Calculated properties

Within hybrid DFT (HSE06), Si on C's site next to interstitial F in 4H-SiC [P63mc] (4H polytype, charge 0, spin 1/2, on the hexagonal site of C, about Cs symmetry, nucleus: Si with 3 C at 1.84 to 1.86 Å and 1 Si at 2.24 Å, 2.24 Å from the atom with the most spin) (remark: this charge is never the stable one) is found to have a spin density integrated over the atom's Voronoi cell of 0.220 electrons, a s-orbital spin population in the atom's PAW sphere of 0.013 electrons, a local p-channel spin population (PAW-sphere projection) of 0.108 electrons and a d-orbital spin population in the atom's PAW sphere of 0.015 electrons.
Within DD-PBE0 on HSE06 geometries, Rh_Hf in monoclinic HfO2 [P21/c, No. 14] (charge -2, spin 1/2, about C1 symmetry, nucleus: Hf with 7 O at 1.98 to 2.25 Å, 3.25 Å from the atom with the most spin) is found to have a spin density integrated over the atom's Voronoi cell of 0.000 electrons.
Within hybrid DFT (HSE06), Ta_Hf in HfO4Zr [Pc, No. 7] (polar orthorhombic phase, Hf and Zr in alternate (001) planes, charge -1, spin 1, about C1 symmetry, nucleus: Hf with 7 O at 2.05 to 2.27 Å, 3.53 Å from the atom with the most spin) is found to have a spin density integrated over the atom's Voronoi cell of 0.006 electrons and a d-orbital spin population in the atom's PAW sphere of 0.005 electrons.
Within r2SCAN on HSE06 geometries, W_i in zincblende GeSi [F-43m, No. 216] (an ordered alloy, charge +1, spin 1/2, about C3v symmetry, nucleus: W with 4 Si at 2.44 to 2.52 Å and 6 Ge at 2.79 to 2.87 Å, part of the defect and with the most spin) (remark: sensitive to the k-mesh) is found to have a spin density integrated over the atom's Voronoi cell of 0.293 electrons.